C1 Ga1 Nb2 in R3m, no. 160 was studied in r²SCAN, where its formation energy equals -0.6 eV/atom. Within BEEF-vdW, Pt2GeSi2 in P63/mmc is found to have a formation energy of -0.4 eV/atom. Within r²SCAN, Cs1 F6 Ru1 Tl1 in F-43m, no. 216 is found to have a formation energy of -2.3 eV/atom. Ir1 Pt1 Si2 Sr2 in P-4m2, no. 115 was studied in BLYP, where its formation energy equals -0.7 eV/atom. P3 Sc2 Ti1 in P-3m1, no. 164 was studied in TM (remark: doubtful: it includes the strain energy of another functional's geometry), where its formation energy equals -1.4 eV/atom. Al5 Co2 Ni1 Pd2 in P-1, no. 2 was studied in r2SCAN+rVV10 (remark: doubtful: it includes the strain energy of another functional's geometry), where its formation energy equals -0.6 eV/atom. Co1 Ni3 V4 in P4/mmm, no. 123 was studied in PBEsol, where its formation energy equals 0.0 eV/atom. Ag2 Bi1 Cl6 K1 in R-3, no. 148 was studied in PET-MAD-S 1.6 (machine-learned potential), where its formation energy equals -1.2 eV/atom. Ba1 In6 Sn2 in P4/mmm, no. 123 was studied in HSE06, where its formation energy equals -0.2 eV/atom. Within r²SCAN, As2 C2 Nb1 Ti5 in Amm2, no. 38 is found to have a formation energy of -1.0 eV/atom. Within HSE06, Bi2 Hf3 P2 Zr1 in P3m1, no. 156 is found to have a formation energy of -1.0 eV/atom. A sheet of Re2S2SeTe was studied in r2SCAN+rVV10 (remark: doubtful: it includes the strain energy of another functional's geometry), where its formation energy equals -0.2 eV/atom. Mn4Fe8NiPd in C2 was studied in MACE-MPA-0 (machine-learned potential), where its formation energy equals 0.1 eV/atom. Within vdW-DF-C09, W2VSe4Te2 in P3m1 (remark: doubtful: it includes the strain energy of another functional's geometry) is found to have a formation energy of -0.4 eV/atom. Within HSE06, Al4 As3 Ga2 Sb3 in Cm, no. 8 (remark: doubtful: it includes the strain energy of another functional's geometry) is found to have a formation energy of -0.4 eV/atom. Within PBEsol, Cr2 Te3 in R-3, no. 148 is found to have a formation energy of -0.1 eV/atom. Within PET-OMat-S (machine-learned potential), Cu6 Sn1 in R-3m, no. 166 is found to have a formation energy of 0.0 eV/atom. Al3 Ga2 In1 Sb6 in R3, no. 146 was studied in LDA, where its formation energy equals -0.1 eV/atom. Within MACE-MPA-0 (machine-learned potential), Al4 As4 S1 Zn1 in R3m, no. 160 is found to have a formation energy of -0.6 eV/atom. Within PBEsol, As1 C2 Nb4 Zn1 in P-6m2, no. 187 is found to have a formation energy of -0.6 eV/atom. Cr2 Li3 Mg1 Pd18 in I4mm, no. 107 was studied in r2SCAN+rVV10 (remark: not the ground state; doubtful: it includes the strain energy of another functional's geometry), where its formation energy equals -0.2 eV/atom. Au1 Co1 Cu2 In8 in I4/mmm, no. 139 was studied in r²SCAN, where its formation energy equals -0.1 eV/atom. Al1 Au1 S2 in R3m, no. 160 was studied in r²SCAN, where its formation energy equals -0.7 eV/atom. Cl1 F6 Na1 in R-3m, no. 166 was studied in HSE06, where its formation energy equals -1.0 eV/atom. Cd1 H6 Rh1 in R-3, no. 148 was studied in SevenNet-0 (machine-learned potential) (remark: doubtful: it relaxed to a cell whose proportions differ from the given one's by over 8%), where its formation energy equals 0.1 eV/atom. Ge1 Sb1 Te2 Zr2 in P-4m2, no. 115 was studied in rev-vdW-DF2, where its formation energy equals -0.8 eV/atom. Within r²SCAN, Al5 Ga1 In1 P7 in R3m, no. 160 is found to have a formation energy of -0.6 eV/atom. In1 O6 Sr2 W1 in Fm-3m, no. 225 was studied in r²SCAN, where its formation energy equals -2.6 eV/atom. Si1 Sn1 in P4_122, no. 91 was studied in rVV10, where its formation energy equals 0.2 eV/atom. Ag1 Bi2 Cu2 La1 in P-3m1, no. 164 was studied in PBEsol, where its formation energy equals -0.2 eV/atom. Within OFR2, Ta6GeSb in Pm-3 is found to have a formation energy of -0.1 eV/atom. K1 Rb1 Te1 Zn1 in F-43m, no. 216 was studied in r²SCAN, where its formation energy equals -0.6 eV/atom.